PET-MAD-S 1.6 (machine-learned potential) run on CdLaY in Cmcm finished: bulk modulus B_0 = 37 GPa
hybrid DFT (HSE06) run on Ir3Pd3Ge2Si in Amm2 (remark: doubtful: it includes the strain energy of another functional's geometry) finished: formation energy = -0.5 eV atom⁻¹
hybrid DFT (HSE06) run on Ta3Pd2 in I4/mmm, (001) in-plane biaxial strain of +1% (remark: without LO-TO splitting) finished: highest phonon wavenumber at q = 0 (without LO–TO splitting) = 189 cm-1
SevenNet-l3i5 (machine-learned potential) run on Mg4S2SeTe in I-42m (remark: without LO-TO splitting) finished: highest phonon wavenumber at q = 0 (without LO–TO splitting) = 308 cm-1
DFT (PBEsol) run on Rh3IrAl4 in P4/mmm finished: volume = 13 Å^3/atom
DFT (LDA) run on L12 CrPt3, (001) in-plane biaxial strain of -0.75% finished: net magnetic moment μ = 0.6 μ_B/atom [observed: unstrained CrPt3 (Cu3Au type, Pm-3m): saturation moment per atom 0.545 μB (0 K, ordered state)]
DFT (r2SCAN) run on LuIn2Ga2N5 in Imm2 finished: CBM effective mass = 0.14 m_0
DFT (PBEsol) run on NiSi in P4/nmm finished: DOS within ~0.2 eV of E_F = 0.288 states/eV per atom, mean Fermi velocity ⟨v_F⟩ = 5.777 10⁵ m/s
r²SCAN+D3(BJ) run on YTeO in Cmce finished: DOS within ~0.4 eV of E_F = 0.183 states/eV per atom
PET-OMat-S (machine-learned potential) run on La2IrPd in Amm2 finished: lowest q = 0 optical phonon frequency ν_opt (minus sign if imaginary) = 59.39 cm-1
PET-OMat-S (machine-learned potential) run on Hg3S2Te in I-4m2 finished: volume = 30 Å^3/atom
DFT (r2SCAN) run on MgZrIn6 in P4/mmm finished: 300 K lattice-scattering resistivity in the basal plane = 25.63 μΩ-cm, c-axis resistivity due to electron-phonon scattering at 300 K = 22.84 μΩ-cm, electron-phonon coupling constant λ = 0.542, electron MFP at 300 K = 6.656 nm
HISS run on MgZnS2 in I-42d, ε = +3% along [110], all other strain components zero finished: lowest q = 0 optical phonon frequency ν_opt (minus sign if imaginary) = 109.8 cm-1
MACE-MPA-0 (machine-learned potential) run on SrAlGaB2O7 in R3, +3% biaxial strain parallel to (0001), zero out-of-plane strain finished: E_strained − E_unstrained = 17.20 meV/atom, average in-plane stress (σ_xx + σ_yy)/2 (tensile > 0) = 5.916 GPa
PET-OMat-S (machine-learned potential) run on Nb6AlGa in Pm-3 finished: formation energy = -0.2 eV atom⁻¹
DFT (PBEsol) run on Zr3N2O3 in Cmcm finished: total (electronic + ionic) dielectric constant = 19
hybrid DFT (HSE06) run on AlGaO2 in Imm2 finished: calculated band-gap energy = 3.8 eV
DFT (PBEsol) run on InGa5P3Sb3 in P3m1, at 3 gigapascals (remark: without LO-TO splitting) finished: highest phonon wavenumber at q = 0 (without LO–TO splitting) = 367 cm-1
DFT (r2SCAN) run on Y2Zn6Ga in P-3m1 finished: crystallographic density D_x = 6.664 g/cm³, ⟨d_NN⟩ = 2.661 Å, lattice parameter a = 5.621 Å, lattice constant c = 5.827 Å, average nearest-neighbor distance at the 6-coordinate Ga site = 2.634 Å
MACE-MPA-0 (machine-learned potential) run on Ta2Se3 in P2_1/m, (100) in-plane biaxial strain of +2.4% finished: volume = 21 Å^3/atom
MACE-MPA-0 (machine-learned potential) run on LaCu2BiO2Se2 in P4mm, (100) in-plane biaxial strain of +1.5% (remark: without LO-TO splitting) finished: highest phonon wavenumber at q = 0 (without LO–TO splitting) = 373 cm-1
vdW-DF2 run on Sr3PbO4 in Amm2 (remark: without LO-TO splitting) finished: highest phonon wavenumber at q = 0 (without LO–TO splitting) = 280 cm-1
DFT (r2SCAN) run on Au2SnBi2 in P2_1/m finished: volume = 27 Å^3/atom
PET-OMat-S+D3(BJ) (machine-learned potential) run on In2Al2PAs3 in Cm finished: volume = 25 Å^3/atom
hybrid DFT (HSE06) run on TiZrInGa in P4mm finished: calculated band-gap energy = 0.0 eV
hybrid DFT (HSE06) run on Cu4SnSiS6 in Cm finished: lattice parameter a = 6.536 Å, b = 11.28 Å, lattice constant c = 6.226 Å, crystallographic density D_x = 4.293 g/cm³, ⟨d_NN⟩ = 2.240 Å, lattice angle β of the conventional cell = 90.32 deg
PET-OMat-S (machine-learned potential) run on Ta4CuIrAl4 in Amm2 (remark: without LO-TO splitting) finished: highest phonon wavenumber at q = 0 (without LO–TO splitting) = 340 cm-1
LAK run on CsIn4Cl5 in I4/m finished: CBM effective mass = 0.64 m_0
r²SCAN-L run on LaPdSi in P-6m2, uniaxial strain ∥ [1-100]: -2.4% finished: volume = 22 Å^3/atom
r²SCAN+D3(BJ)-ATM run on Sc5N4 in R-3m finished: DOS within ~0.2 eV of E_F = 0.324 states/eV per atom
r²SCAN+rVV10 run on HfMoS3Te in P3m1, at 4 gigapascals finished: DOS within ~0.2 eV of E_F = 0.592 states/eV per atom
hybrid DFT (HSE06) run on RbScO2 in P6_3/mmc, uniaxial strain ∥ [1-100]: -1% (remark: without LO-TO splitting) finished: highest phonon wavenumber at q = 0 (without LO–TO splitting) = 615 cm-1